LaAlTa2Se8 (C2)
functional: r2SCAN
E_f: -1.01 eV/atom

TaRu₂Al (P4/mmm, tetragonal), under +1.8% shear between [100] and [001]
functional: PET-OMat-S (machine-learned potential)
ΔE vs. the undeformed cell: 1.586 meV atom⁻¹
shear stress: 1.876 GPa

SnBiSbSe4, sheet
functional: PBE
remark: doubtful
conduction band minimum below the vacuum level: 4.97 eV

NiSi2 (Fm-3m), +3% uniaxial strain along [001], other dimensions held
functional: PBEsol
average DOS within approximately ±0.2 eV of the Fermi level: 0.304 states/eV per atom
Fermi velocity averaged over the Fermi surface: 6.792 10⁵ m/s
ΔE vs. the undeformed cell: 6.777 meV atom⁻¹
tension-positive uniaxial stress: 5.576 GPa

C15 ZrV₂ (Fd-3m, cubic), (001) plane strained biaxially by -1.2%
functional: AM05
average DOS within approximately ±0.2 eV of the Fermi level: 1.912 states/eV per atom
ΔE vs. the undeformed cell: 1.273 meV atom⁻¹
avg. in-plane stress (+ = tension): -0.948 GPa

Ta₂WCN₂ (Amm2, orthorhombic)
functional: PBEsol
V/N: 10.6 Å^3/atom

Si₃GeN₄SeO (P1, triclinic), +1.5% equibiaxial strain in (100), other strain components zero
functional: PBEsol
electron effective mass m*: 0.42 m0

InAlAsSb (Pmm2), +2.4% uniaxial strain along [001]
functional: HSE06
computed bandgap: 0.64 eV

Li₃MoI₆ (Fm-3m, cubic), 15 GPa
functional: PBEsol
average DOS within approximately ±0.2 eV of the Fermi level: 0.521 states/eV per atom

Sb₂Se₃ (antimony selenide), two-dimensional crystal
functional: r²SCAN+D4
conduction band minimum below the vacuum level: 4.80 eV

Cs₂SrV₄O₁₂ (P4/mmm, tetragonal), uniaxial strain ε = -3% along [001]
functional: PBEsol
electron effective mass m*: 2.17 m0

KCu₂TaSe₄ (Ama2, orthorhombic), +2% equibiaxial strain in (010), other strain components zero
functional: PET-MAD-S 1.6 (machine-learned potential)
ΔE vs. the undeformed cell: 3.814 meV atom⁻¹
avg. in-plane stress (+ = tension): 1.089 GPa

NaHgP (P4/nmm, tetragonal)
functional: r2SCAN
E_f: -0.16 eV/atom

TiCo₂Al (P4/mmm, tetragonal), ε = -4.5% along [001], all other strain components zero
functional: PBE
magnetization M: 0.19 μ_B/atom
measured: unstrained TiCo2Al (L2_1, Fm-3m): saturation moment per atom 0.177 μB

WMoS₃Te (P3m1, trigonal), (0001) plane strained biaxially by -1.5%
functional: GW (G₀W₀@LDA)
computed minimum direct energy gap: 1.375 eV

Ti2CuAl (P4/mmm), +3.6% shear strain between [001] and [110]
functional: PBEsol
average DOS within approximately ±0.2 eV of the Fermi level: 0.984 states/eV per atom
ΔE vs. the undeformed cell: 6.249 meV atom⁻¹
shear stress: 3.712 GPa